gas-phase reaction YCp2(SiMe3) → YCp2 + SiMe3 / a collision-limit estimate on CCSD(T)//PBE0-D3(BJ) (remark: not checked against measurements; the program warned about an electronic state) / upper limit of log10 k∞ (k∞ in s⁻¹) at 200 °C -9.4 / upper limit of log10 k∞ (k∞ in s⁻¹) at 300 °C -4.5 / upper limit of log10 k∞ (k∞ in s⁻¹) at 400 °C -1.0
gas-phase reaction SnMe3Br → SnMe2Br + Me / a collision-limit estimate on PBE0-D3(BJ) (remark: not checked against measurements) / upper limit of log10 k∞ (k∞ in s⁻¹) at 200 °C -12.1 / upper limit of log10 k∞ (k∞ in s⁻¹) at 300 °C -6.7 / upper limit of log10 k∞ (k∞ in s⁻¹) at 400 °C -2.9
gas-phase reaction GeMe3(vinyl) → GeMe3 + vinyl / a collision-limit estimate on ωB97M-V//PBE0-D3(BJ) (remark: not checked against measurements) / upper limit of log10 k∞ (k∞ in s⁻¹) at 200 °C -21.5 / upper limit of log10 k∞ (k∞ in s⁻¹) at 300 °C -14.4 / upper limit of log10 k∞ (k∞ in s⁻¹) at 400 °C -9.5
the gas-phase reaction GaMe2(NMe2) → GaMe2 + NMe2 / a collision-limit estimate on ωB97M(2)//PBE0-D3(BJ) (remark: not checked against measurements) / upper limit of log10 k∞ (k∞ in s⁻¹) at 200 °C -18.2 / upper limit of log10 k∞ (k∞ in s⁻¹) at 300 °C -11.7 / upper limit of log10 k∞ (k∞ in s⁻¹) at 400 °C -7.0
the gas-phase reaction BBr2 → BBr + Br / a collision-limit estimate on r²SCAN-D4//PBE0-D3(BJ) (remark: not checked against measurements) / upper limit of log10 k∞ (k∞ in s⁻¹) at 200 °C -19.1 / upper limit of log10 k∞ (k∞ in s⁻¹) at 300 °C -13.1 / upper limit of log10 k∞ (k∞ in s⁻¹) at 400 °C -8.9
gas-phase reaction NbCl4(OSiMe3) → NbCl4 + OSiMe3 / a collision-limit estimate on r²SCAN-D4//PBE0-D3(BJ) (remark: not checked against measurements) / upper limit of log10 k∞ (k∞ in s⁻¹) at 200 °C -23.6 / upper limit of log10 k∞ (k∞ in s⁻¹) at 300 °C -16.1 / upper limit of log10 k∞ (k∞ in s⁻¹) at 400 °C -10.8
the gas-phase reaction InH2(vinyl) → InH2 + vinyl / a collision-limit estimate on PBE0-D3(BJ) (remark: not checked against measurements) / upper limit of log10 k∞ (k∞ in s⁻¹) at 200 °C -14.1 / upper limit of log10 k∞ (k∞ in s⁻¹) at 300 °C -8.5 / upper limit of log10 k∞ (k∞ in s⁻¹) at 400 °C -4.6
the gas-phase reaction [Sc(SiMe3)3]2 → 2 Sc(SiMe3)3 / a collision-limit estimate on PBE0-D3(BJ) (remark: not checked against measurements) / upper limit of log10 k∞ (k∞ in s⁻¹) at 200 °C -17.7 / upper limit of log10 k∞ (k∞ in s⁻¹) at 300 °C -10.7 / upper limit of log10 k∞ (k∞ in s⁻¹) at 400 °C -5.9
gas-phase reaction SnMe3(dmae) → SnMe3 + dmae, dmae: 2-dimethylaminoethoxo / a collision-limit estimate on ωB97M(2)//PBE0-D3(BJ) (remark: not checked against measurements) / upper limit of log10 k∞ (k∞ in s⁻¹) at 200 °C -19.5 / upper limit of log10 k∞ (k∞ in s⁻¹) at 300 °C -12.6 / upper limit of log10 k∞ (k∞ in s⁻¹) at 400 °C -7.7
gas-phase reaction ScCl3(CO) → ScCl3 + CO / a collision-limit estimate on r²SCAN-D4//PBE0-D3(BJ) (remark: not checked against measurements) / upper limit of log10 k∞ (k∞ in s⁻¹) at 200 °C 9.4 / upper limit of log10 k∞ (k∞ in s⁻¹) at 300 °C 10.7 / upper limit of log10 k∞ (k∞ in s⁻¹) at 400 °C 11.6
gas-phase reaction Ge(NMe2)4 → Ge(NMe2)3 + NMe2 / a collision-limit estimate on r²SCAN-D4//PBE0-D3(BJ) (remark: not checked against measurements) / upper limit of log10 k∞ (k∞ in s⁻¹) at 200 °C -7.4 / upper limit of log10 k∞ (k∞ in s⁻¹) at 300 °C -2.5 / upper limit of log10 k∞ (k∞ in s⁻¹) at 400 °C 1.0
gas-phase reaction AlCl2(NC4H8) → AlCl2 + NC4H8, NC4H8: pyrrolidino / a collision-limit estimate on ωB97M-V//PBE0-D3(BJ) (remark: not checked against measurements) / upper limit of log10 k∞ (k∞ in s⁻¹) at 200 °C -23.3 / upper limit of log10 k∞ (k∞ in s⁻¹) at 300 °C -15.8 / upper limit of log10 k∞ (k∞ in s⁻¹) at 400 °C -10.5